With r2SCAN+rVV10, we obtain for Ge11Sb43Te21Se25 glass (remark: a learned potential made the glass) a dielectric constant (electronic part) of 18.2 and a zero-frequency dielectric constant of 40.5.
Calculations on amorphous Ca40Si38Al22 oxynitride with 33% N with r2SCAN+rVV10 (remark: a learned potential made the glass) yield a harmonic specific heat at 500 K of 0.911 kJ/(kg K) and a harmonic specific heat at 600 K of 0.957 kJ/(kg K).
With r2SCAN+rVV10, we obtain for amorphous Si71B20Al9 oxynitride with 20% N (remark: a learned potential made the glass) a mean Born effective charge (BEC) on aluminum atoms of 2.70 e, a mean Born effective charge (BEC) on boron atoms of 2.05 e, a mean Born effective charge (BEC) on nitrogen atoms of -1.95 e, a mean Born effective charge (BEC) on oxygen atoms of -1.67 e and a mean Born effective charge (BEC) on silicon atoms of 3.19 e.
Calculations on Ge8As28Se59S5 glass with r2SCAN+rVV10 (remark: a learned potential made the glass; this method failed its lab check; its conductivities tend to be low) yield an AF thermal conductivity at 600 K of 0.147 W/(m·K).
With r2SCAN+rVV10, we obtain for amorphous Si76Al24 oxynitride with 5% N (remark: a learned potential made the glass) a harmonic specific heat at 100 K of 0.255 kJ/(kg K), a harmonic specific heat at 150 K of 0.411 kJ/(kg K), a harmonic specific heat at 200 K of 0.542 kJ/(kg K), a harmonic specific heat at 250 K of 0.653 kJ/(kg K), a harmonic specific heat at 300 K of 0.745 kJ/(kg K) and a harmonic specific heat at 400 K of 0.885 kJ/(kg K).
With r²SCAN, we obtain for amorphous W50B27Ta15Si8 (remark: a learned potential made the glass) a harmonic specific heat at 100 K of 0.101 kJ/(kg K), a harmonic specific heat at 150 K of 0.129 kJ/(kg K), a harmonic specific heat at 200 K of 0.147 kJ/(kg K), a harmonic specific heat at 250 K of 0.160 kJ/(kg K), a harmonic specific heat at 300 K of 0.169 kJ/(kg K) and a harmonic specific heat at 400 K of 0.181 kJ/(kg K).
Calculations on 71.3SnO2·14.9Ga2O3·13.8WO3 glass with r2SCAN+rVV10 (remark: a learned potential made the glass) yield a dielectric constant (electronic part) of 4.03 and a zero-frequency dielectric constant of 13.6.
With r2SCAN+rVV10, we obtain for 34.6HfO2·32.4ZrO2·11.7La2O3·21.2TiO2 glass (remark: a learned potential made the glass; this method failed its lab check; its conductivities tend to be low) an AF thermal conductivity at 600 K of 0.991 W/(m·K).
With r2SCAN+rVV10, we obtain for Si14C65H21 glass (at.%, density 1.864 g/cm³) (remark: a learned potential made the glass; this method failed its lab check; its conductivities tend to be low) an AF thermal conductivity at 100 K of 0.350 W/(m·K), an AF thermal conductivity at 150 K of 0.532 W/(m·K), an AF thermal conductivity at 200 K of 0.672 W/(m·K), an AF thermal conductivity at 250 K of 0.778 W/(m·K), an AF thermal conductivity at 400 K of 0.969 W/(m·K) and an AF thermal conductivity at 500 K of 1.04 W/(m·K).
With r2SCAN+rVV10, we obtain for 65.5HfO2·21.2Al2O3·13.3MgO glass (remark: a learned potential made the glass) a mass density of 7.110 g cm⁻³, an E-modulus of 144.248 GPa, an average cation coordination number of 5.545, an average bond length of 2.014 angstrom and a formation energy per atom of -3.500 eV/atom.
Calculations on 71HfO2·23.2Y2O3·5.8Al2O3 glass with r2SCAN+rVV10 (remark: a learned potential made the glass) yield a harmonic specific heat at 500 K of 0.385 kJ/(kg K) and a harmonic specific heat at 600 K of 0.398 kJ/(kg K).
Calculations on Ga21Te79 glass with r2SCAN+rVV10 (remark: a learned potential made the glass) yield a harmonic specific heat at 100 K of 0.174 kJ/(kg K), a harmonic specific heat at 150 K of 0.194 kJ/(kg K), a harmonic specific heat at 200 K of 0.203 kJ/(kg K), a harmonic specific heat at 250 K of 0.208 kJ/(kg K), a harmonic specific heat at 300 K of 0.210 kJ/(kg K) and a harmonic specific heat at 400 K of 0.213 kJ/(kg K).
With r2SCAN+rVV10, we obtain for Si36N29H35 glass (at.%, density 2.274 g/cm³) (remark: a learned potential made the glass) a mean Born effective charge (BEC) on hydrogen atoms of -0.46 e, a mean Born effective charge (BEC) on nitrogen atoms of -2.52 e and a mean Born effective charge (BEC) on silicon atoms of 2.48 e.
Calculations on 61TiO2·39HfO2 glass with r2SCAN+rVV10 (remark: a learned potential made the glass) yield a mean Born effective charge (BEC) on hafnium atoms of 5.35 e, a mean Born effective charge (BEC) on oxygen atoms of -2.58 e and a mean Born effective charge (BEC) on titanium atoms of 5.02 e.
With HSE06, we obtain for 97.4SiO2·2.6Sc2O3 glass (remark: a learned potential made the glass) a calculated electronic band gap taking tail states into account of 6.037 eV.
Calculations on amorphous Hf74Al19Si7 oxide with r2SCAN+rVV10 (remark: a learned potential made the glass; this method failed its lab check; its conductivities tend to be low) yield an Allen–Feldman (AF) thermal conductivity at T = 300 K of 0.825 W/(m·K) and a thermal diffusivity α at 300 K of 0.325 mm²/s.